## Sn occupying a Ni site at the coincidence-site-lattice Σ9 (221)[1-10] symmetric tilt boundary in CsCl-type NiAl, substituting on the most compressed Ni site, one solute atom per 0.74 nm²
r2SCAN results
remark: not checked against measurements
bulk-to-segregation-site energy difference for the solute, substitutional in bulk NiAl as reference (negative = exothermic segregation): -1.48 eV